First-principles data

Al4PAsSb2 (space group I-4), neutral Sb vacancy (site 2 of 2), 40-atom cell, from the pure elements by r2SCAN+D3(BJ) → defect formation enthalpy ΔH_f 4.20 eV
tetragonal NiY2Zn7 (space group P-4m2, tetragonal), neutral missing Zn atom (site 5 of 5), 30-atom cell, μ_i = μ_i(pure element) by PBEsol → defect formation enthalpy ΔH_f 0.84 eV